DFT results

compound, case, method, remark, result
a-InGaZnO4 (cooling rate 270 K/ps), "In atom (bonded to 4 O at 2.05 to 2.09 Å), sample 2, generated by quenching, no defect introduced", LAK on r2SCAN geometries, "such values missed their lab check, which had only other elements; a learned potential made the glass", quadrupole coupling constant C_Q of ¹¹⁵In 266 MHz
amorphous In-Ga oxide (In:Ga = 3:1), "In atom (bonded to 5 O at 2.06 to 2.26 Å), defect-free, quenched sample 4", r2SCAN with semicore states, "such values missed their lab check, which had only other elements; a learned potential made the glass", quadrupole coupling constant C_Q of ¹¹⁵In -201 MHz
a-InGaZnO (In:Ga:Zn = 3:1:1), "In atom (bonded to 5 O; 3.83 Å from the defect) at an O vacancy (charge +2; the missing O was bonded to 2 In and 2 Zn; nearest metals In at 2.2 Å, In at 2.3 Å, Zn at 2.4 Å, Zn at 2.8 Å and Zn at 3.0 Å)", DFT-r2SCAN, "such values missed their lab check, which had only other elements; a learned potential made the glass", quadrupole coupling constant C_Q of ¹¹⁵In 266 MHz; EFG asymmetry parameter η 0.65
a-InGaZnO (In:Ga:Zn = 10:1:1), "In atom (bonded to 6 O; 3.81 Å from the defect) at interstitial H (charge +1; as a hydroxyl; nearest metals In at 2.6 Å, In at 2.6 Å, Ga at 2.7 Å, In at 3.1 Å and Zn at 3.2 Å)", LAK on r2SCAN geometries, "such values missed their lab check, which had only other elements; a learned potential made the glass", quadrupole coupling constant C_Q of ¹¹⁵In 210 MHz
a-InGaZnO (In:Ga:Zn = 2:2:1), "In atom (bonded to 5 O; 3.66 Å from the defect) at interstitial H (charge -1; as H on metal; nearest metals In at 1.9 Å, In at 1.9 Å, Zn at 3.0 Å, Ga at 3.3 Å and In at 3.4 Å)", DFT-r2SCAN, "such values missed their lab check, which had only other elements; a learned potential made the glass; usually not the lowest form at this charge", quadrupole coupling constant C_Q of ¹¹⁵In -220 MHz; EFG asymmetry parameter η 0.42
amorphous form of In2O3, "In atom (bonded to 6 O at 2.10 to 2.35 Å), sample 2, generated by quenching, no defect introduced", HSE06 on r2SCAN geometries, "such values missed their lab check, which had only other elements; a learned potential made the glass", quadrupole coupling constant C_Q of ¹¹⁵In -252 MHz